Simulation summary

scalar-relativistic CCSD(T) run on pair of neutral Ca and Fe atoms in vacuum, state: lowest found, energy reference: free atoms (remark: not checked against measurements) finished: interatomic potential at 1.1 Å = 38.29 eV, interatomic potential at 1.2 Å = 23.99 eV, interatomic potential at 1.3 Å = 15.10 eV, interatomic potential at 1.4 Å = 9.759 eV, interatomic potential at 1.5 Å = 6.347 eV, interatomic potential at 1.6 Å = 4.335 eV
ωB97M-V//PBE0-D3(BJ) run on gas-phase reaction SiH2I2 → SiH2I + I finished: DH_298 (bond dissociation enthalpy) = 292.3 kJ/mol, reaction free energy at 298 K and 1 bar = 251 kJ/mol, reaction free energy at 500 K and 1 bar = 223 kJ/mol, reaction free energy at 700 K and 1 bar = 194 kJ/mol
r2SCAN+rVV10 on rescaled r2SCAN geometries run on nickel silicide (NiSi) (space group Pnma), F bound to the Ni vacancy, fluorine absorbed from gaseous F2 at a site bordered by 2 Si, counting the cost of creating the vacancy by moving one Ni to its elemental phase (remark: not checked against measurements) finished: solution energy without ZPE correction = 0.75 eV, zero-point-corrected dissolution energy (zero-point term from r²SCAN) = 0.77 eV
r2SCAN+rVV10 with PBEsol's Born charges and ε∞ run on Ca-doped BaTiO3 perovskite (6 Ca replacing Ba per 8 f.u.), monodomain at 0 K and constant strain, one unstressed quasi-random configuration, SG P42mc, pseudocubic lattice parameters a ≤ b ≤ c (remark: this method missed its lab check; the perovskite cell's tilts and polarity may come from its cation order; the cell is polar, so this may be a frozen ferroelectric's response) finished: isotropic average of the static dielectric tensor = 154, static k-value in the a direction = 212, static dielectric tensor component εbb = 212, static dielectric tensor component εcc = 37.3
RPBE//rev-vdW-DF2 run on CH3OH* → CH3* + OH* on Al-terminated Al3Ti(110) (remark: not checked against measurements) finished: reaction energy for separately adsorbed reactants and products = -1.21 eV
B3LYP-D4/C-PCM run on third transition state in the aqueous cleavage of the Si-H bond of Si(GeH3)2F-H (a cluster model of SiGe) by HF2⁻, 3 further explicit waters, etchant at 1 mol/L, associative path; at this point: Si-H breaks and H transfer finished: d(Si–H) for the bond to the leaving group = 1.682 Å, magnitude of the imaginary frequency ν‡ = 885 cm-1
HSE06 ΔSCF on r2SCAN+rVV10 geometries run on α-SiO2(0001) (quartz) with 9.7 geminal Si–OH groups per nm², B atom (bonded to 3 F, and to O of the surface) of intact adsorbed BF3, surface concentration Γ = 0.70 nm⁻² (remark: its lab check passed, but had no case like this) finished: B 1s core-level binding energy (CLBE, from the surface's pre-adsorption vacuum level, aligned to one measured peak) = 200.21 eV
RPA@PBEsol//r2SCAN+rVV10 run on Si0.5Ge0.5(100)-(2×1), with one Cl on each dimer atom, after replacing 0.8 Cl per nm² by F, reaction Cl(surface) + HF(g) → F(surface) + HCl(g), 1.23 nm² cell (remark: r2SCAN+rVV10 missed its lab check on metals; one random arrangement of the alloy) finished: mean ΔE_rxn from zero up to this coverage = -0.14 eV
RPBE on rescaled rev-vdW-DF2 geometries run on Cl in place of one Rh atom 2.3 Å below the Al/Rh-terminated RhAl(110) surface (remark: the same calculation in rev-vdW-DF2 missed its lab check on pure metals; metastable, as the impurity lies over 1 eV lower away from the site) finished: ΔE for host + HCl(g) → host with Cl replacing one Rh + ½ H2(g) + Rh(s) = 4.94 eV, segregation energy relative to the equivalent site 4.3 Å below the surface (negative if this site is favored) = -0.91 eV
r2SCAN run on amorphous Ga2O3, Ga atom (bonded to 6 O at 1.89 to 2.17 Å), quenched structure 2, no defects (remark: such values missed their lab check; a learned potential made the glass) finished: ⁷¹Ga quadrupolar coupling constant C_Q = -11.7 MHz, EFG tensor asymmetry = 0.49
optB88-vdW//rev-vdW-DF2 run on reaction TaH(Cp)* → Ta(Cp)* + H* on Si-terminated TaSi2(10-12) (remark: the same calculation in rev-vdW-DF2 missed its lab check) finished: forward activation barrier from the adsorbed reactant = 0.61 eV
PBE0-D3(BJ)/SMD//B3LYP-D4 run on aqueous reaction H3PO4 + Sc(OH)2(NHSc(OH)2(H2O))(H2O) → Sc(OH)2(OP(O)(OH)2)(H2O) + Sc(OH)2(NH2)(H2O), 1 M in pure H2O, no dissociation, no explicit solvent waters (remark: checked against only a few measurements) finished: reaction Gibbs energy ΔrG at 25 °C = -103.3 kJ/mol
LC-ωPBE-D3(BJ)/SMD//B3LYP-D4 run on Si(CH3)(NH2)2–NHSiH3 + H3O⁺(aq) (Si–N acid hydrolysis, SiCN cluster model), 3 added explicit waters, c(etchant) = 1 mol/L, along the associative path (remark: this method missed its lab check; probably overstates the barrier, as another protonated group would leave first; ωB97M-V's Si-N barriers are far below those from measured etch rates) finished: effective activation Gibbs energy at 25 °C (maximum rise above the lowest preceding minimum, reactants and off-path minima included) = 69.3 kJ/mol, base-10 logarithm of the per-bond Eyring rate in s⁻¹ at 25 °C and an etchant concentration of 1 mol L⁻¹ = 0.7
r2SCAN ΔSCF on r2SCAN+rVV10 geometries run on clean Ru(0001) surface, surface Ru atom (bonded to 9 Ru, and to O of the adsorbate; 0.1 Å above the adsorbate-free surface's top heavy atom; one of 3 alike) beside intact adsorbed Hf(OMe)4, surface concentration Γ = 0.99 nm⁻² (remark: its lab check passed, but had no case like this) finished: Ru 3d5/2 XPS peak position on a Fermi-referenced binding-energy scale calibrated with one measured line = 279.89 eV, Ru 3d5/2 chemical shift referenced to the substrate's own Ru 3d5/2 line = -0.10 eV, Ru 3d5/2 BE shift from the substrate line (initial-state part only) = -0.04 eV, relaxation contribution to the Ru 3d5/2 chemical shift with respect to the substrate peak = -0.06 eV
PBEsol run on pseudomorphic Ag on bare ZrN(100) (remark: the same calculation in r2SCAN+rVV10 missed its lab check on wetting) finished: wetting energy per atom for monolayer 1 (relative to unstrained bulk metal, negative if wetting is favorable) = 0.72 eV, film growth energy per atom for monolayer 2, referenced to the relaxed bulk metal = -0.12 eV, film growth energy per atom for monolayer 3, referenced to the relaxed bulk metal = -0.02 eV, change in surface energy on adding the first monolayer, relative to the bulk metal = 1.11 J m-2, mean adatom binding energy in the first ML, gas-phase atom reference (positive = bound) = 2.36 eV
r2SCAN-D4//ωB97X-D3(BJ) run on product complex for the gas-phase ligand-exchange reaction AlH(CH3)2 + SiCl4 → AlH(CH3)Cl + SiCl3CH3, singlet state (remark: not checked against measurements) finished: H_rel (298 K, separated reactants as zero) = -131.8 kJ/mol
ωB97X-D3(BJ) run on reactant complex of the gas-phase reaction HfCpCl3 + Si(OCH3)(OSiH3)3 → Hf(CH3O)Cl3 + Si(OSiH3)3(cyclo[CHCHCHCHCH]), singlet; second reactant: a molecular model of a methoxy group; surface modeled: silica finished: entropy with respect to the infinitely separated reactants (298 K, 1 bar) = -242.5 J/(mol K), Σq_Hirshfeld (atoms of reactant 1) = -0.17 e
DD-PBE0 run on O-site vacancy in 1:2 In:Zn amorphous oxide (cation atomic ratio), mean over samples, EF = Ec, versus ½O2 (remark: a learned potential made the glass; not checked against measurements) finished: minimum formation energy among the sites for charge +2 = 2.22 eV, minimum formation energy among the sites for charge 0 = 2.43 eV
HSE06 ΔSCF run on HfO2/Ga-terminated GaAs(001), O atom (bonded to 1 Ga at 1.85 Å and 2 Hf at 2.03 to 2.19 Å; 1.2 Å into the amorphous HfO2 from the interface) in a stack (remark: atoms' shifts narrowly missed their lab check; one small model of the interface) finished: O 1s BE shift (reference: mean peak position inside the amorphous HfO2 film) = 0.06 eV
HSE06 ΔSCF on r2SCAN+rVV10 geometries run on non-crystalline HfO2 carrying 6.7 fluorine atoms per nm² of surface, N atom (bonded to 2 C and Si, and to Hf of the surface) of intact adsorbed SiMe3(NMe2), surface concentration Γ = 0.84 nm⁻² (remark: its lab check passed, but had no case like this; one small patch, and a learned potential made the glass; the surface is metastable, as it has a lower form) finished: N 1s core-level binding energy (CLBE, from the surface's pre-adsorption vacuum level, aligned to one measured peak) = 404.96 eV
r2SCAN on r2SCAN+rVV10 geometries run on amorphous organosilicate dielectric (SiCOH) averaging 0.67 methyl groups per silicon atom (simulated as Si27C18O45H54), one CO2 molecule (remark: not checked against measurements; the glass is a bond-switching model; in some cells one of the path's saddles is unconfirmed, so the barrier may be too low, or a lower path may be missing, or what the saddle joins is unconfirmed, or the top is approximate, as no saddle converged) finished: median Ea for permeation (highest transition state on the easiest route through the glass vs. the free gas, n = 5 cells) = 0.26 eV, median diffusion barrier over 5 cells (highest point on the lowest-barrier path through the glass, relative to the lowest-energy site) = 0.36 eV
PBE0-D3(BJ)//ωB97X-D3(BJ) run on the gas-phase ion-pair formation e⁻ + Ni(CO)2(N2) → Ni(CO)(N2)⁻ + CO⁺ + e⁻ (remark: not checked against measurements; the double hybrid and the other functionals disagree) finished: thermochemical threshold Eth(0 K) = 14.80 eV
HSE06 run on wurtzite ZnO (space group P63mc), Ag on Zn's site, net spin 2 μB at charge +1 and 1 μB at charge 0 (remark: such values missed their lab check) finished: emission linewidth at 0 K for electron capture by the +1 charge state = 0.38 eV
optB88-vdW//rev-vdW-DF2 run on MoOCl4* → MoCl4* + O* on Mo(110) already carrying 5.3 × 10¹⁴ H adatoms/cm², 1.12 nm² surface supercell (remark: the same calculation in rev-vdW-DF2 missed its lab check on clean surfaces' barriers; an adsorbed state may be short-lived; it may split as it lands; the saddle has no imaginary mode on a rigid slab; the top lies below the separated reactants or products) finished: forward activation barrier from the adsorbed reactant = -0.02 eV
r2SCAN+rVV10 run on monolayer In2S3 in the α-In2Se3 structure, at -2% biaxial strain, in a form that is polar, but stacked as AbBaC, on the polar form's lattice (remark: not checked against measurements) finished: energy relative to the polar phase = 7.11 meV per 5-atom cell
transition-state theory on optB88-vdW//r2SCAN+rVV10 run on amorphous TiO2 surface bearing 4.1 OH groups per nm², reaction [C5H5N]H* + Ru(EtCp)2 → [C5H5N]Ru(EtCp)* + EtCpH (Ru(EtCp)2 = bis(ethylcyclopentadienyl)ruthenium) at a full inhibitor layer of pyridine (bound by pyridine + H* → C5H6N*; 1.4 per nm²), 1.46 nm² supercell, gas pressure 10 Pa (remark: not checked against measurements; one patch of a glass that a learned potential made; the reference layer relaxed to a lower form; with estimated vibrations) finished: log₁₀ of the net reaction rate per surface site (s⁻¹) at 150 °C, side reactions ignored = -18.3, log₁₀ of the net reaction rate per surface site (s⁻¹) at 250 °C, side reactions ignored = -15.1, log₁₀ of the net reaction rate per surface site (s⁻¹) at 350 °C, side reactions ignored = -12.9
r2SCAN-D4//ωB97X-D3(BJ) run on gaseous SeH, name: selenium monohydride (remark: not checked against measurements) finished: vertical IE = 9.83 eV, adiabatic ionization energy = 9.82 eV, EA_vert = 2.11 eV, negative-ion vertical detachment energy = 2.11 eV
CCSD(T)//ωB97X-D3(BJ) run on gas-phase dissociative electron attachment e⁻ + SiH2(OEt) → SiH(OEt)⁻ + H (remark: not checked against measurements) finished: thermochemical threshold Eth(0 K) = 1.94 eV
ωB97X-D3(BJ) run on gaseous HfCl(OEt), name: chloro(ethoxo)hafnium finished: q_Hirshfeld(Hf) = 0.43 e, q_Hirshfeld(Cl) = -0.26 e, net Hirshfeld charge on the ethoxide ligand = -0.17 e
HSE06 on r2SCAN geometries run on amorphous oxide with a metal composition of In:Ga:Zn = 3:1:2, O atom (bonded to 2 In and 1 Ga at 1.86 to 2.14 Å), quenched structure 5, no defects (remark: such values missed their lab check; a learned potential made the glass) finished: oxygen-17 quadrupolar coupling C_Q = 5.90 MHz
r2SCAN with HSE06 band edges + a hydrogenic model with r2SCAN's band mass run on zinc indium gallium oxide (ZnInGaO4) (space group R3m), Zn-site Er (remark: the host's gap may be too narrow; this method missed its lab check; 4f levels left out) finished: (+1/0) CTL above the VBM = 3.00 eV, donor ionization energy (+1/0) = 0.03 eV
rev-vdW-DF2 on r2SCAN+rVV10 geometries run on one Al atom on free-standing pristine monolayer 1T-TiS2 (remark: not checked against measurements; assumes that the spin changes freely) finished: penetration barrier through the sheet from the landing site = 2.03 eV, through-plane migration barrier across the sheet from the deepest site = 2.00 eV